Computed values

interstitial oxygen near the interface of SiO2 with Si0.5Ge0.5(001) pseudomorphically strained to Si, z = 0.9 Å into Si0.5Ge0.5 from interface 2, at charge 0 1 Ge and 1 Si neighbours, at charge -2 2 Si neighbours by hybrid DFT (HSE06) (remark: one site in one model; one charge is only metastable; its rebonding leaves an atom further out short of a bond; its depth differs with its charge; this method missed its lab check) → energy of the 0/-1 transition level relative to the valence-band edge of Si0.5Ge0.5 1.61 eV, trap depth below the Si0.5Ge0.5 conduction band edge, 0/-1 transition -0.88 eV, E(0/-1) − EV, with EV of amorphous SiO2 6.29 eV, separation between the amorphous SiO2 conduction-band edge and the 0/-1 trap level, EC − Et 1.18 eV, energy of the 0/-2 transition level relative to the valence-band edge of Si0.5Ge0.5 1.23 eV, trap depth below the Si0.5Ge0.5 conduction band edge, 0/-2 transition -0.49 eV
Ge vacancy (V_Ge) near the interface of a coherent Si0.5Ge0.5 film on Si(001), z = 3.5 Å into Si0.5Ge0.5, with z = 0 at interface 1 by TASK (remark: one site in one model; the same calculation in HSE06 missed its lab check) → energy of the -1/-2 transition level relative to the valence-band edge of Si0.5Ge0.5 0.22 eV